First-principles data

Within hybrid DFT (HSE06), missing oxygen atom in amorphous In-Ga-Zn oxide with In, Ga and Zn in the atomic ratio 10:1:1 (8-site average, local environment of the O site: 3 In) (remark: a learned potential made the glass; probably too shallow; leaves out levels buried in the valence band; some of its traps are shallow in r2SCAN, and may ionise in a larger cell) is found to have an occupied Kohn–Sham defect level relative to the CBM, q = 0 of -0.79 eV.
Within HISS, interstitial H in a-InGaZnO4 cooled at a rate of 3 K ps⁻¹ (averaged across sites) (remark: a learned potential made the glass; not checked against measurements; leaves out levels buried in the valence band, so may be too shallow; some of its traps are shallow in r2SCAN, and may ionise in a larger cell) is found to have a filled Kohn-Sham defect level relative to the conduction band minimum (charge -1, as a hydroxyl beside two trapped electrons) of -1.36 eV.
Within DFT (r2SCAN), an O vacancy holding one H in amorphous In-Ga oxide (In:Ga = 2:1) (mean over sites) (remark: a learned potential made the glass; not checked against measurements; leaves out levels buried in the valence band, so may be too shallow; some of its traps are shallow in r2SCAN, and may ionise in a larger cell) is found to have an occupied Kohn–Sham defect level relative to the CBM, q = -1 of -0.15 eV.
V_O in a-Ga-Zn-O (Ga:Zn = 1:1) (3-site average, local environment of the O site: 3 Ga) was studied in hybrid DFT (HSE06) (remark: a learned potential made the glass; probably too shallow; leaves out levels buried in the valence band), where its occupied Kohn–Sham defect level relative to the CBM, q = 0 equals -2.32 eV.